Simulation summary

Sc2TaBiO8 (I-4)
functional: r2SCAN+rVV10
ΔE$_f$: -2.8 eV/atom

K3Ta2NbO9 (P4/mmm), +2.25% shear strain between [100] and [001]
functional: DFT-PBE
calculated lowest direct bandgap: 2.106 eV

Mn$_2$RuPtSb$_2$ (Pmn2$_1$, #31)
functional: MACE-MPA-0 (machine-learned potential)
ΔE$_f$: -0.1 eV/atom

InCu$_7$O$_4$ (C2/m, #12)
functional: SevenNet-l3i5 (machine-learned potential)
remark: doubtful: it relaxed to a cell whose proportions differ from the given one's by over 8%; without LO-TO splitting
ω$_{max}$(Γ): 620 cm⁻¹

Pt$_2$Cu$_3$Al$_5$ (P4/mmm, #123), +0.75% biaxial strain in the (001) plane
functional: DFT-PBE
strain component in the direction normal to (001): -1.039 %

zinc-blende GaP (F-43m), -3% biaxial strain in the (001) plane
functional: DFT-PBE
crystal density: 4.160 g/cm3
mean nearest-neighbour distance: 2.356 Å
smallest first-neighbour distance of phosphorus: 2.356 Å
distance from phosphorus to the furthest atom in its first coordination sphere: 2.356 Å
strain component in the direction normal to (001): 2.487 %
observed: unstrained GaP (zincblende, F-43m): density = 4.13 g/cm³ (300 K)

ordered Ge$_{0.875}$Sn$_{0.125}$ (Cm, #8)
functional: GFN1-xTB (tight binding)
V/N: 25 Å³/atom

In3BN4 (P3m1)
functional: DFT-PBE
ΔE$_f$: 0.3 eV/atom

ordered In$_{0.75}$Ga$_{0.25}$Se (I$\bar{4}$2m, #121), +1% biaxial strain in the (001) plane
functional: DFT-r2SCAN
remark: without LO-TO splitting
ω$_{max}$(Γ): 254 cm⁻¹

rhombohedral caesium germanium chloride (R3m, #160), -0.75% uniaxial strain along [1-100]
functional: DFT-PBE
calculated lowest direct bandgap: 2.059 eV

ZrTi$_2$N$_3$ (I4/mmm, #139), -4.5% uniaxial strain along [100], other dimensions held
functional: DFT-PBE
density of states within about 0.2 eV of the Fermi energy: 0.360 states/eV per atom

HgZnSSe (P3m1)
functional: r2SCAN+D3(BJ)
calculated E$_g$: 0.7 eV

wurtzite Si$_{0.5}$Ge$_{0.5}$ (P6$_3$mc, #186), at 2 GPa
functional: PET-OMat-S (machine-learned potential)
V/N: 21 Å³/atom

Al2AsBi (P3m1)
functional: DFT (LDA)
softest optical mode frequency at q = 0 (negative if unstable): 29.74 cm⁻¹

ordered NiGe$_{0.5}$Si$_{0.5}$ (P2$_1$, #4), -0.5% biaxial strain in the (001) plane
functional: DFT-PBEsol
distance from silicon to the furthest atom in its first coordination sphere: 2.896 Å
strain component in the direction normal to (001): 0.758 %

Zn$_2$ZrTiO$_6$ (R3, #146)
functional: MACE-MPA-0 (machine-learned potential)
V/N: 11 Å³/atom

ordered In$_{0.5}$Ga$_{0.5}$Se, two-dimensional crystal, on the lattice of InGaS2
functional: PBE0@PBE
remark: doubtful
electron affinity: 3.0 eV

FeSbO4 (F222)
functional: DFT-PBE
net magnetization: 0.0 μB per atom

BiSb3Te6, sheet
functional: DFT-PBE
VBM depth below vacuum: 5.1 eV

CaLa$_4$HgSe$_8$ (I$\bar{4}$, #82)
functional: DFT-PBE
V/N: 27 Å³/atom

MoWS2Te2 (P-6m2), -0.75% biaxial strain in the (0001) plane
functional: PBE+D3(BJ)
remark: without LO-TO splitting
ω$_{max}$(Γ): 408 cm⁻¹

PtPdSi2 (Pmn21)
functional: DFT-PBE
a-axis lattice constant: 3.580 Å
lattice parameter b: 5.620 Å
c-axis lattice parameter: 6.049 Å
crystal density: 9.761 g/cm3
mean nearest-neighbour distance: 2.443 Å
smallest first-neighbour distance of silicon: 2.433 Å

CoNi$_2$B$_3$ (C2/m, #12), at 3 GPa
functional: PET-OMat-S (machine-learned potential)
V/N: 8 Å³/atom

Cd2SSe (P3m1)
functional: DFT-PBE
C$_{33}$: 79.66 GPa
C$_{44}$: 13.44 GPa
ν$_H$: 0.356
longitudinal sound velocity v$_l$ (polycrystalline): 3.743 km s⁻¹
transverse acoustic velocity v$_T$ in polycrystalline form: 1.770 km s⁻¹
θ$_D$ from elastic constants: 195.3 K